DFT results

With r²SCAN, we obtain for Ga3YN4 (P3m1) a formation energy from the elements of -0.84 eV/atom.
With r²SCAN, we obtain for SnCuW2 (P3) a formation energy from the elements of 0.07 eV/atom.
With r²SCAN, we obtain for InGaB2O6 (R-3) a formation energy from the elements of -2.32 eV/atom.
Calculations on IrNi2Cr (P4/nmm) with r²SCAN yield a formation energy from the elements of -0.06 eV/atom.